When a Mo atom (bonded to 4 N, and to 2 O of the surface) of intact adsorbed Mo(NtBu)2(NMe2)2 on surface-hydroxylated m-HfO2(-111) (2.3 OH_t and 2.3 OH_br per nm²) (coverage 0.57 per nm²) is calculated with r2SCAN ΔSCF on r2SCAN+rVV10 geometries (remark: its lab check passed, but had no case like this; its calibration, in a metal, may not carry over; less sure for a transition metal in a compound), the core-level Mo 3d5/2 binding energy (from the vacuum level of the adsorbate-free surface, calibrated to one measured line) is 235.37 eV.